Calculated properties

Crystal  Symmetry  Case  Theory  Remark  Defect formation energy [eV]
SnGeSiN₄  Pm  neutral antisite tin on the germanium sublattice (Sn_Ge) (site 1 of 2), 28-atom supercell, referenced to the pure elements  DFT (PBE)  doubtful: it includes the strain energy of another functional's geometry  1.54
Li₃NaH₄  Pm-3m  neutral sodium vacancy (V_Na), 32-atom supercell, referenced to the pure elements  r²SCAN+D3(BJ)  -  3.44
AlGa₂PAs₂  I-4m2  neutral aluminum vacancy (V_Al), 30-atom supercell, referenced to the pure elements  PBEsol+D3  -  3.71
B2 AlNi  -  neutral aluminum vacancy (V_Al), 32-atom host supercell, Ni-rich regime  DFT (PBEsol)  -  1.37
NbYBe₂Si₂  P-3m1  neutral antisite silicon on the niobium sublattice (Si_Nb), 24-atom supercell, +2% in-plane biaxial strain, (0001)-oriented in the ordered crystal's frame, pure-element reservoirs  DFT (PBEsol)  -  3.16
CuPt-ordered AlGaAs₂  R3m  neutral antisite arsenic on the gallium sublattice (As_Ga), 28-atom supercell, referenced to the pure elements  DFT (LDA)  doubtful: it includes the strain energy of another functional's geometry  1.78
Cd4S2SeTe  Pm  neutral Se-on-Te antisite, 32-atom cell, from the pure elements  DFT (LDA)  doubtful: it includes the strain energy of another functional's geometry  -0.32
MgZn3O4  Cm  neutral Mg vacancy (site 1 of 2), 32-atom cell, from the pure elements  MACE-MPA-0 (machine-learned potential)  -  6.93